Simulation summary

r2SCAN meta-GGA run on Mg2NbPt9 (P4/mmm) finished: CIELAB lightness L* = 85, colour parameter a* = -1, CIELAB b* (+ yellow, − blue) = 3, chroma C* = 3
r2SCAN meta-GGA run on GaGePt2 (#59) finished: CIELAB lightness L* = 79, colour parameter a* = 1, CIELAB b* (+ yellow, − blue) = 4, chroma C* = 4
r2SCAN meta-GGA run on SrCaZn2 (P4/mmm) finished: CIELAB lightness L* = 82, colour parameter a* = -3, CIELAB b* (+ yellow, − blue) = -1, chroma C* = 3
r2SCAN+rVV10 run on AuLa3N (#46) finished: CIELAB lightness L* = 76, colour parameter a* = -3, CIELAB b* (+ yellow, − blue) = 10, chroma C* = 10
r2SCAN meta-GGA run on ScMoB2 (Amm2) finished: CIELAB lightness L* = 73, colour parameter a* = 2, CIELAB b* (+ yellow, − blue) = 1, chroma C* = 3
r2SCAN meta-GGA run on Co2In2Ir2MnTi (#115) finished: CIELAB lightness L* = 78, colour parameter a* = 0.00, CIELAB b* (+ yellow, − blue) = -1, chroma C* = 1
r2SCAN meta-GGA run on Cu2Ge2Y (#139) finished: CIELAB lightness L* = 74, colour parameter a* = 4, CIELAB b* (+ yellow, − blue) = -1, chroma C* = 4
r2SCAN meta-GGA run on Y2PdSn6 (Cmmm) finished: CIELAB lightness L* = 81, colour parameter a* = 1, CIELAB b* (+ yellow, − blue) = 3, chroma C* = 3
r2SCAN meta-GGA run on Ag3Au12Zn (P4/mmm) finished: CIELAB lightness L* = 89, colour parameter a* = 6, CIELAB b* (+ yellow, − blue) = 31, chroma C* = 32
r2SCAN meta-GGA run on Au2Ca4Pd (#166) finished: CIELAB lightness L* = 80, colour parameter a* = -4, CIELAB b* (+ yellow, − blue) = 7, chroma C* = 8
r2SCAN meta-GGA run on Zr2CuP (Amm2) finished: CIELAB lightness L* = 74, colour parameter a* = 0.00, CIELAB b* (+ yellow, − blue) = 0.00, chroma C* = 0.00
r2SCAN meta-GGA run on AgCa2Ge (#123) finished: CIELAB lightness L* = 84, colour parameter a* = -3, CIELAB b* (+ yellow, − blue) = 14, chroma C* = 15